First-principles data

ruthenium segregated at the Rh(111)∥TiN(001) coincidence interface, areal solute density 1/1.00 nm⁻², commensurate 16:11 surface cells, θ = 4.3°, ε(TiN) = 2.4%, -0.8%
functional: r²SCAN
remark: not checked against measurements; an idealized interface, with no sites tried inside the TiN
segregation energy from a substitutional site in bulk Rh (negative if bound) (most stable site): 0.01 eV

phosphorus at the coincidence-lattice interface between the (111) face of Rh and the (0001) face of Ti, areal solute density 1/1.00 nm⁻², commensurate 16:13 surface cells, θ = 13.9°, ε(Ti) = 1.6%, 1.6%
functional: GGA-PBEsol
remark: not checked against measurements; an idealized interface, with no sites tried inside the Ti
segregation energy from a substitutional site in bulk Rh (negative if bound) (most stable site): -0.94 eV

Pt at the Σ11 (113)[1-10] symmetric tilt grain boundary in fcc Rh, one solute atom per 0.84 nm²
functional: GGA-PBEsol
remark: the same calculation in r2SCAN missed its lab check
segregation energy from a substitutional site in bulk Rh (negative if bound) (most stable site): -0.11 eV